Within GGA-PBE, a 2D form of niobium molybdenum selenide NbMoSe$_4$ is found to have a density of states N(E) averaged over approximately E$_F$ ± 0.2 eV of 0.634 states/eV per atom.
Within GGA-PBE, the barium tin nitride BaSnN$_3$ (Pm$\bar{3}$m) (at 1.5 GPa) is found to have a density of states N(E) averaged over approximately E$_F$ ± 0.2 eV of 1.177 states/eV per atom.
Within rSCAN, δ-TiN (on the lattice of GaN) is found to have a density of states N(E) averaged over approximately E$_F$ ± 0.2 eV of 0.402 states/eV per atom and an average Fermi velocity of 7.368 10⁵ m/s.
YRe2SiC (Cmcm) (at 8 GPa) was studied in PW91, where its density of states N(E) averaged over approximately E$_F$ ± 0.2 eV equals 0.422 states/eV per atom.